First-principles data

## Ba2GaAl (R3m)
DFT (r2SCAN) results
computed band gap: 0.00 eV

## NpPt2Ge2 (I4/mmm)
PBEsol+SOC results
remark: not the ground state
N(E) within ~0.2 eV of E_F: 1.567 states/eV per atom
largest single-site spin moment (m_max): 3.281 μB
maximum magnitude of the site-projected orbital moment: 3.170 μB

## Ru3Se4 (R-3m)
PET-OMat-S (machine-learned potential) results
remark: doubtful: it includes the strain energy of another functional's geometry
E_f: 0.07 eV atom⁻¹

## hexagonal KNaRbSb (P63mc)
SevenNet-l3i5 (machine-learned potential) results
remark: without LO-TO splitting
highest phonon wavenumber at q = 0 (without LO–TO splitting): 138 cm-1